Simulation summary

GGA-PBEsol run on Ti2SiGe in Pmmm finished: electronic DOS in a window of about ±0.4 eV centered on the Fermi energy = 0.633 states/eV per atom
GGA-PBEsol run on KNi2Se2 in I4/mmm, Al substituting for Ni, substituted fraction x = 1/10 finished: electronic DOS in a window of about ±0.4 eV centered on the Fermi energy = 0.942 states/eV per atom